Computed values

Crystal, Symmetry, Functional, Remark, ΔH_mix relative to Fe3Al2Si3 (P-1) and Fe3In2Si3 (P-1) [meV per atom]
Fe6Al3InSi6, P1, HSE, -, -4.494
triclinic InAlFe3Si3, "P-1, #2", DFT-LDA, doubtful: it includes the strain energy of another functional's geometry, -15.38
triclinic In3AlFe6Si6, "P1, #1", r²SCAN, -, 5.078